Computed values

Crystal, Space group, System, Theory, Remark, Result, expt.
ordered Cd0.5Mg0.5Te, R3m, -, DFT-PBE, -, hole mass (harmonic mean over directions) 0.263 m_e, -
TiSiC2, P3m1, "+2.25% [11-20] uniaxial strain, lateral dimensions fixed", DFT (LDA), "doubtful: the k-points may have missed a band edge, or a crossing of bands", hole mass (harmonic mean over directions) 0.406 m_e, -
InAlO3, R3m, "+2.4% biaxial strain in the (0001) plane, other dimensions held", PW91, doubtful, hole mass (harmonic mean over directions) 1.764 m_e, -
CuInS2, R-3m, -, DFT-PBEsol, doubtful, hole mass (harmonic mean over directions) 0.700 m_e, "CuInS2 (roquesite, I-42d): hole mass 1.3 m_e (Hall effect)"
rock-salt SrTe, Fm-3m, at 1 GPa, MS2, -, hole mass (harmonic mean over directions) 0.381 m_e, -
ordered Mg0.5Zn0.5O, P4/mmm, -, DFT-PBE, -, hole mass (harmonic mean over directions) 0.803 m_e, -
B2AlN3, I-4m2, -, PBEsol+D3, -, hole mass (harmonic mean over directions) 0.805 m_e, -
cristobalite-type BPO4, -, (001) plane strained biaxially by +1%, DFT-PBEsol, doubtful, hole mass (harmonic mean over directions) 3.664 m_e, -
BaAlGeH, P3m1, +1% biaxial strain in the (0001) plane, BLYP, doubtful, hole mass (harmonic mean over directions) 0.487 m_e, -
ScCuS2, P3m1, +0.8% uniaxial strain along [0001], rev-vdW-DF2, -, "hole mass (harmonic mean over directions) 0.483 m_e; energy relative to the unstrained cell 0.424 meV/atom; uniaxial stress, positive in tension 0.995 GPa", -
ZB InP, -, -0.75% uniaxial strain parallel to [001], PBE+D3, -, "hole mass (harmonic mean over directions) 0.119 m_e; energy relative to the unstrained cell 0.235 meV/atom; uniaxial stress, positive in tension -0.382 GPa", unstrained InP (F-43m): hole mass 0.6 m_e (300 K)
Sr2ZnN2, I4/mmm, -, DFT-r2SCAN, doubtful, hole mass (harmonic mean over directions) 0.819 m_e, -
ordered Cs0.25Rb0.75F, Pm-3m, -, DFT-PBEsol, doubtful, hole mass (harmonic mean over directions) 1.558 m_e, -
vacancy-ordered double perovskite Cs2SnCl6, -, (001) plane strained biaxially by +1%, DFT-PBEsol, doubtful, hole mass (harmonic mean over directions) 1.707 m_e, -
YSc2InN4, Cmmm, -, DFT-r2SCAN, doubtful, hole mass (harmonic mean over directions) 0.473 m_e, -
BAlP2, P-4m2, -, AM05, -, hole mass (harmonic mean over directions) 0.351 m_e, -